Computed values

C11b Si2W, at a (001) biaxial strain of -0.5% by r2SCAN → density of states within about 0.4 eV of the Fermi level 0.094 states/eV per atom
Al4CuZn (I422) by PBEsol → density of states within about 0.4 eV of the Fermi level 0.290 states/eV per atom
Cu (Fm-3m), Li substituting for Cu, 1 in 27 by rVV10 → density of states within about 0.4 eV of the Fermi level 0.288 states/eV per atom
InSbSe3, neutral antisite Sb on the In sublattice in a sheet, supercell size: 20 atoms by LDA → density of states within about 0.4 eV of the Fermi level 0.127 states/eV per atom
AlB2-type B2Zr by PW91 → density of states within about 0.4 eV of the Fermi level 0.097 states/eV per atom
AlNZr2 MAX phase, neutral Al vacancy defect, supercell size: 32 atoms by revPBE → density of states within about 0.4 eV of the Fermi level 0.473 states/eV per atom
ordered Cs0.25K0.5Na0.25 (P4/mmm) by PBE+D3(BJ) → density of states within about 0.4 eV of the Fermi level 0.848 states/eV per atom, energy of mixing from CsK3 and CsNa3 in the P4/mmm structure 2.846 meV/atom
CGeSi6 (R3), Sb substituting for Ge, on 1 of 4 sublattice sites by LDA (remark: doubtful) → density of states within about 0.4 eV of the Fermi level 0.211 states/eV per atom
Cu2Te2Tl (I4/mmm), Ni substituting for Cu, x_Ni = 25% by PBEsol → density of states within about 0.4 eV of the Fermi level 0.444 states/eV per atom
AuMgNa4 (I422), neutral antisite Au on the Na sublattice, supercell size: 24 atoms by PBEsol → density of states within about 0.4 eV of the Fermi level 0.375 states/eV per atom
C3GeSi4 (P-43m), P substituting for Si, x_P = 12.5% by PBE → density of states within about 0.4 eV of the Fermi level 0.073 states/eV per atom
TaAlB4 (Pmmm), Pb substituting for Al, 1 in 4 by LDA → density of states within about 0.4 eV of the Fermi level 0.249 states/eV per atom
C6Li (P6/mmm), B substituting for C, x_B = 5.56% by r2SCAN → density of states within about 0.4 eV of the Fermi level 0.144 states/eV per atom
ordered Hf0.75Zr0.25Se0.5S0.5Te (Cm) by rSCAN → density of states within about 0.4 eV of the Fermi level 0.163 states/eV per atom
BaGa2 (P4/nmm) by r2SCAN+D3(BJ)-ATM+SOC → density of states within about 0.4 eV of the Fermi level 0.267 states/eV per atom
GeSn4 (C2/m) by PBE → density of states within about 0.4 eV of the Fermi level 0.100 states/eV per atom
C3Ta2V (I4/mmm), neutral C vacancy defect (next to 2 Ta and 4 V), supercell size: 30 atoms by PBEsol → density of states within about 0.4 eV of the Fermi level 0.424 states/eV per atom
Co5Fe3Pt8 (Amm2), Mn substituting for Co (site 1 of 5), x_Mn = 20% by PBEsol → density of states within about 0.4 eV of the Fermi level 1.020 states/eV per atom, spin polarisation near the Fermi level -38.21 %, net spin moment of the cell 22.36 μB, largest spin moment on one atom 3.340 μB
KN2NaPb (P-4m2) by PBE → density of states within about 0.4 eV of the Fermi level 0.319 states/eV per atom
MnP-type PdSi, C substituting for Si, on 1 of 16 sublattice sites by r2SCAN → density of states within about 0.4 eV of the Fermi level 0.284 states/eV per atom
CsCl-type HgLa, Na substituting for La, on 1 of 16 sublattice sites by PBE (remark: doubtful) → density of states within about 0.4 eV of the Fermi level 1.085 states/eV per atom
S2Te2VW (P-6m2) by r2SCAN+rVV10 → density of states within about 0.4 eV of the Fermi level 0.326 states/eV per atom, spin polarisation near the Fermi level -47.36 %, largest spin moment on one atom 0.861 μB
NPd4 (Pm-3m) by PBE → density of states within about 0.4 eV of the Fermi level 1.021 states/eV per atom
Ag2CdO4Ti (P-3m1), Ta substituting for Ti, on 1 of 4 sublattice sites by PBEsol (remark: doubtful) → density of states within about 0.4 eV of the Fermi level 0.700 states/eV per atom
C1b AuMnSn, neutral Au vacancy defect, supercell size: 24 atoms by vdW-DF2 → density of states within about 0.4 eV of the Fermi level 0.363 states/eV per atom, spin polarisation near the Fermi level 12.50 %, largest spin moment on one atom 4.069 μB
Hg2MgN2 (P-3m1), neutral N vacancy defect, supercell size: 35 atoms by PBE → density of states within about 0.4 eV of the Fermi level 0.427 states/eV per atom
L12 TaCo3 (Pm-3m) by r2SCAN → density of states within about 0.4 eV of the Fermi level 0.828 states/eV per atom
C5NNb3Ta3 (C2) by r2SCAN → density of states within about 0.4 eV of the Fermi level 0.472 states/eV per atom
Al2CuNi (P4/mmm), Pt substituting for Ni, x_Pt = 12.5% by PBE → density of states within about 0.4 eV of the Fermi level 0.247 states/eV per atom
ZrTiSi4 (Amm2), Al substituting for Si (site 4 of 4), 1 in 20 by LDA → density of states within about 0.4 eV of the Fermi level 0.268 states/eV per atom
CsCl-type RuSi by r2SCAN → density of states within about 0.4 eV of the Fermi level 0.129 states/eV per atom
N3Ti2Zr (P-3m1), neutral Zr vacancy defect, supercell size: 24 atoms by PBE → density of states within about 0.4 eV of the Fermi level 0.369 states/eV per atom